Computed values

r2SCAN predicts that NaFe10Co12Bi2 [P4/mmm] has a formation energy of -0.13 eV/atom.
r2SCAN+rVV10 gives Zr2B3Bi [P-3m1] a formation energy of -0.85 eV/atom.